Computed values

crystal	space group	case	method	remark	result
tetragonal Ba4Zr3O10	#139	-	r²SCAN	-	lattice thermal conductivity along the a axis at room temperature from the Boltzmann transport equation with r2SCAN 3.58 W/m-K; b-axis lattice thermal conductivity at room temperature from the Boltzmann transport equation with r2SCAN 3.58 W/m-K; c-axis lattice thermal conductivity at room temperature from the Boltzmann transport equation with r2SCAN 2.09 W/m-K; phonon mean free path at 50% cumulative lattice thermal conductivity at room temperature (BTE, r2SCAN) 3.1 nm; isotopically pure average lattice thermal conductivity at room temperature (r2SCAN, BTE) 3.09 W/m-K; four-phonon contribution to the total scattering rate of heat-carrying phonons at room temperature (BTE, r2SCAN) 19.7 %
tetragonal ErCoC	#131	wavelength: 633, thickness: 10	PBEsol, for the best-conducting or the mean polarisation	above a zero of ε1 at 1.71 eV that is too damped to count	lowest plasmon energy for the most conductive or the average polarisation 16.88 eV
In3GaO6	R-3	-	HSE	-	theoretical Eg (direct) 3.08 eV
Sm2MgGe2	P4/mbm	-	r²SCAN	-	median-to-maximum ratio of the plasma frequencies along the three principal axes 0.73; total solar absorptance of a smooth, flat surface 54 %; T_vis (daylight, 10 nm thick film) 23.6 %; plasmonic quality factor −ε1/ε2 at 555 nm 0.00; optical reflectivity at a wavelength of 555 nm 47 %; reflectance difference between polarizations at 555 nm 8 points